| formula | system | method | d$_{min}$(H–Ni), adsorbate H to surface Ni [angstrom] | d$_{min}$(H–Al), adsorbate H to surface Al [angstrom] |
|---|---|---|---|---|
| H adsorbed on the Al/Ni-terminated (110) surface of NiAl with 3.2 preadsorbed I atoms per nm² | slab area 0.94 × 10⁻¹⁴ cm² per cell | rev-vdW-DF2 | 1.70 | 2.00 |